Simulation summary

crystal	case	theory	remark	result
slab model of the orthorhombic Pca21 ZrO2 (011) surface (free-standing, 8 cation layers)	polar axis ∥ c, H2O adsorbed on both sides (4 per side per 38 Å² cell), the positive side losing 1 H⁺ per cell to the negative side	one-shot HSE06 on r2SCAN+rVV10 orbitals and geometries	not checked against measurements; the bare film is only metastable	total adsorption energy E_ads of H2O per cell, referenced to the clean film (negative = exothermic) -8.665 eV
slab model of the orthorhombic Pca21 Hf0.5Zr0.5O2 (101) surface (free-standing, 8 cation layers)	polar along c, Hf and Zr ordered in alternate layers, positive face with 2 adsorbed H2O minus 1 H⁺, negative face with 2 adsorbed H2O plus 1 H⁺, all per 37 Å²	r2SCAN on r2SCAN+rVV10 geometries	not checked against measurements; the bare film is only metastable	total adsorption energy E_ads of H2O per cell, referenced to the clean film (negative = exothermic) -7.943 eV
a free-standing (011) film of 4 cation layers cut from polar orthorhombic (Pca21) HfO2	polar axis c, with 1 × (OH⁻ added on the positive face and H⁺ added on the negative face) per 37 Å² cell	PBEsol on r2SCAN+rVV10 geometries	not checked against measurements; the bare film is only metastable	reaction energy relative to the bare film per pair of charges added to the surfaces, with uptake of H2O (negative if favorable) -3.259 eV